r2SCAN gives ZrRuO4 (P2/m, no. 10) a largest atomic magnetic moment of 1.00 μ_B, a magnetisation μ0M of 0.03 T and an absolute spin polarisation at the Fermi level of 12 %.
r2SCAN predicts that CoAgSnGe2 (I4/mmm, no. 139) (remark: the magnetic order is undecided) has a largest atomic magnetic moment of 0.24 μ_B, a magnetisation μ0M of 0.00 T, an absolute spin polarisation at the Fermi level of 0.00 % and an energy gain of the FM state over the most stable alternative spin configuration of -1 meV per magnetic atom.
r2SCAN predicts that ZrMnAu2 (P4/nmm) has a largest atomic magnetic moment of 4.07 μ_B, a magnetisation μ0M of 0.00 T, an absolute spin polarisation at the Fermi level of 0.00 % and an energy gain of the FM state over the most stable alternative spin configuration of -280 meV per magnetic atom.
r2SCAN gives AuRuO2 (P-421m, no. 113) a largest atomic magnetic moment of 0.75 μ_B, a magnetisation μ0M of 0.00 T and an absolute spin polarisation at the Fermi level of 0.00 %.
r2SCAN gives KNa2Ca4Fe8As8P4 (P-1, no. 2) a largest atomic magnetic moment of 2.73 μ_B, a magnetisation μ0M of 0.00 T, an absolute spin polarisation at the Fermi level of 0.00 % and an energy gain of the FM state over the most stable alternative spin configuration of -271.5 meV per magnetic atom.
r²SCAN+rVV10 predicts that VSbF8 (P1, no. 1) has a largest atomic magnetic moment of 0.74 μ_B, a magnetisation μ0M of 0.00 T and an energy gain of the FM state over the most stable alternative spin configuration of -6 meV per magnetic atom.
PBEsol predicts that Nb3MnZn2C (Fd-3m) has a largest atomic magnetic moment of 2.65 μ_B, a magnetisation μ0M of 0.27 T, an absolute spin polarisation at the Fermi level of 24 % and an energy gain of the FM state over the most stable alternative spin configuration of 41 meV per magnetic atom.
r²SCAN+rVV10 gives NiHfSe4 (P-3m1, no. 164) (remark: the magnetic order is undecided) a largest atomic magnetic moment of 0.16 μ_B, a magnetisation μ0M of 0.01 T, an absolute spin polarisation at the Fermi level of 11 % and an energy gain of the FM state over the most stable alternative spin configuration of 0.0 meV per magnetic atom.
r2SCAN gives InMoF6 (R-3, no. 148) (remark: the magnetic order is undecided) a largest atomic magnetic moment of 1.73 μ_B, a magnetisation μ0M of 0.30 T and an energy gain of the FM state over the most stable alternative spin configuration of 0.0 meV per magnetic atom.
r2SCAN predicts that V2AgAl (P4/nmm, no. 129) has a largest atomic magnetic moment of 1.56 μ_B, a magnetisation μ0M of 0.00 T and an absolute spin polarisation at the Fermi level of 0.00 %.
r²SCAN+U predicts that Mn3FeV2F12 (P2, no. 3) has a largest atomic magnetic moment of 4.26 μ_B, a magnetisation μ0M of 0.68 T and an energy gain of the FM state over the most stable alternative spin configuration of -10 meV per magnetic atom.
PBEsol gives NbMoFeRu3ZnSn (P4/nmm) (remark: the magnetic order is undecided) a largest atomic magnetic moment of 0.94 μ_B, a magnetisation μ0M of 0.00 T, an absolute spin polarisation at the Fermi level of 0.00 % and an energy gain of the FM state over the most stable alternative spin configuration of -1 meV per magnetic atom.